PBEsol on r2SCAN+rVV10 geometries gives the short-circuited TiN(111)/Pca2_1-Hf0.5Zr0.5O2(001)/TiN(111) heterostructure with each electrode terminated by its Ti plane (8 cation planes thick, ordered alloy, rock-salt TiN strained to fit the film, single domain, polarization counted from cubic fluorite, with Sn in place of all the outermost cations at its top interface, polarized toward the top interface) (remark: not checked against measurements; an interface reacted) an out-of-plane electric field Ez inside the film (negative if antiparallel to P) of 4.3 MV/cm.